Simulation summary

Compound  Space group  Case  Method  Remark  Result
4H-SiC  -  arsenic-scandium pair (As_Si–Sc_Si), Si(h) and Si(k) sites, total magnetization 1 μ_B (q = +1) and 0 μ_B (q = 0)  r²SCAN  one charge would lose its carrier to a band; such values missed their lab check  relaxation energy (charge +1, from the geometry of charge 0) 0.18 eV; Huang Rhys factor (charge +1, from the geometry of charge 0) 3.3; effective phonon energy (charge +1, along the +1/0 configuration coordinate) 37 meV; relaxation energy (charge 0, from the geometry of charge +1) 0.33 eV; Huang Rhys factor (charge 0, from the geometry of charge +1) 5.9; effective phonon energy (charge 0, along the +1/0 configuration coordinate) 47 meV
cubic Y2O3  -  copper at the yttrium position (Cu_Y), 6-coordinate Y site, mean Y–O bond length 2.28 Å, spin-only moments 1 μB (charge -1) and 0 μB (charge -2)  HSE06  it has rearranged away from the named sites; such values missed their lab check  relaxation energy (charge -1, from the geometry of charge -2) 1.59 eV; Huang Rhys factor (charge -1, from the geometry of charge -2) 54; effective phonon energy (charge -1, along the -1/-2 configuration coordinate) 26 meV; relaxation energy (charge -2, from the geometry of charge -1) 1.59 eV; Huang Rhys factor (charge -2, from the geometry of charge -1) 61; effective phonon energy (charge -2, along the -1/-2 configuration coordinate) 23 meV
α-Al2O3  -  niobium at the aluminum position (Nb_Al), net spin moment: 1 μB for charge +1, 2 μB for charge 0  HSE06  such values missed their lab check  relaxation energy (charge +1, from the geometry of charge 0) 1.16 eV; Huang Rhys factor (charge +1, from the geometry of charge 0) 14; effective phonon energy (charge +1, along the +1/0 configuration coordinate) 72 meV; relaxation energy (charge 0, from the geometry of charge +1) 1.20 eV; Huang Rhys factor (charge 0, from the geometry of charge +1) 15; effective phonon energy (charge 0, along the +1/0 configuration coordinate) 70 meV
zinc blende GaP  F-43m, cubic  copper at the gallium position (Cu_Ga), net spin moment: 2 μB for charge 0, 1 μB for charge -1  HISS  such values missed their lab check  relaxation energy (charge 0, from the geometry of charge -1) 0.13 eV; Huang Rhys factor (charge 0, from the geometry of charge -1) 6.6; effective phonon energy (charge 0, along the 0/-1 configuration coordinate) 18 meV; relaxation energy (charge -1, from the geometry of charge 0) 0.15 eV; Huang Rhys factor (charge -1, from the geometry of charge 0) 6.9; effective phonon energy (charge -1, along the 0/-1 configuration coordinate) 19 meV
cubic GaAs  -  silicon-vacancy pair (Si_As–V_Ga), net spin moment: 0 μB for charge 0, 1 μB for charge -1  r²SCAN  it has rearranged away from the named sites; the same atoms are lower as another defect; one charge is never the lowest (negative U); such values missed their lab check  relaxation energy (charge -1, from the geometry of charge 0) 0.72 eV
wurtzite ZnO  P6_3mc, hexagonal  copper-vacancy pair (Cu_Zn–V_O), net spin moment: 1 μB for charge +2, 0 μB for charge +1  DD-r²SCAN  such values missed their lab check  relaxation energy (charge +2, from the geometry of charge +1) 0.91 eV; Huang Rhys factor (charge +2, from the geometry of charge +1) 25; effective phonon energy (charge +2, along the +2/+1 configuration coordinate) 32 meV; relaxation energy (charge +1, from the geometry of charge +2) 0.84 eV; Huang Rhys factor (charge +1, from the geometry of charge +2) 24; effective phonon energy (charge +1, along the +2/+1 configuration coordinate) 30 meV
hexagonal La2O3  P-3m1, trigonal  hafnium at the lanthanum position (Hf_La), total spin moment of 1 μB in the 0 charge state and 0 μB in the -1 charge state, with a metastable structure in the 0 charge state  DD-r²SCAN  one charge is never the lowest (negative U); such values missed their lab check  relaxation energy (charge 0, from the geometry of charge -1) 0.85 eV; Huang Rhys factor (charge 0, from the geometry of charge -1) 25; effective phonon energy (charge 0, along the 0/-1 configuration coordinate) 26 meV; relaxation energy (charge -1, from the geometry of charge 0) 0.70 eV; Huang Rhys factor (charge -1, from the geometry of charge 0) 20; effective phonon energy (charge -1, along the 0/-1 configuration coordinate) 25 meV
wurtzite AlN  P6_3mc, hexagonal  aluminum–nitrogen divacancy (V_Al–V_N), net spin moment: 0 μB for charge +2, 1 μB for charge +1  HSE06  the spin is unsure; may be a broken-symmetry spin state; such values missed their lab check  relaxation energy (charge +2, from the geometry of charge +1) 0.64 eV; Huang Rhys factor (charge +2, from the geometry of charge +1) 9.9; effective phonon energy (charge +2, along the +2/+1 configuration coordinate) 54 meV; relaxation energy (charge +1, from the geometry of charge +2) 0.70 eV; Huang Rhys factor (charge +1, from the geometry of charge +2) 10; effective phonon energy (charge +1, along the +2/+1 configuration coordinate) 58 meV
hafnium zirconium oxide HfZrO4  Pc, monoclinic  tungsten-hydrogen pair (W_Hf–H_i), total spin moment of 2 μB in the -1 charge state and 1 μB in the -2 charge state, with a metastable structure in the -2 charge state  r²SCAN  such values missed their lab check  relaxation energy (charge -1, from the geometry of charge -2) 1.14 eV; Huang Rhys factor (charge -1, from the geometry of charge -2) 52; effective phonon energy (charge -1, along the -1/-2 configuration coordinate) 18 meV; effective phonon energy (charge -2, along the -1/-2 configuration coordinate) 19 meV
wurtzite GaN  P63mc  Ca on Ga's site next to a vacancy of Ga, net spin 1 μB at charge -1 and 2 μB at charge -2, in a metastable form at charge -2  HSE06  one charge is never the lowest (negative U); the pair isn't bound at some charges; from an extrapolated curve; such values missed their lab check  relaxation energy (charge -2, from the geometry of charge -1) 1.01 eV; Huang Rhys factor (charge -2, from the geometry of charge -1) 33
α-quartz SiO2  P3221  interstitial B, net spin 0 μB at charge +3 and 1 μB at charge +2  r²SCAN  one charge is never the lowest (negative U); an unsure charge correction; from an extrapolated curve; such values missed their lab check  relaxation energy (charge +2, from the geometry of charge +3) 3.06 eV
monoclinic HfO2  P21/c  Sr on Hf's site next to a vacancy of O, on the O site with 3 Hf neighbours at a mean 2.08 Å, net spin 0 μB at charge +2 and 1 μB at charge +1, in a metastable form at charge +2  HISS  may be a broken-symmetry spin state; one charge is never the lowest (negative U); such values missed their lab check  relaxation energy (charge +1, from the geometry of charge +2) 1.63 eV